DFT results

indium(III) phosphide, Tc on the In site, lowest-energy configuration for each charge state
functional: r²SCAN
isotropic elastic dipole in charge state 0 (positive for lattice expansion): -6.6 eV

zinc-blende GaP (F-43m), Mo on Ga's site, in its lowest form at each charge
functional: r²SCAN
remark: not checked against measurements
elastic dipole P at charge +1, Fermi level at the valence band maximum, with P_ij = P δ_ij (positive for expansion of the host): 2.6 eV

zinc(II) selenide, P on the Se site, lowest-energy configuration for each charge state
functional: HSEsol
remark: not checked against measurements
elastic dipole P at charge -1, Fermi level at the valence band maximum, with P_ij = P δ_ij (positive for expansion of the host): -2.1 eV

zinc-blende GaAs (F-43m), Sb on Ga's site, in its lowest form at each charge
functional: HSE
elastic dipole P at charge +2, Fermi level at the valence band maximum, with P_ij = P δ_ij (positive for expansion of the host): 7.2 eV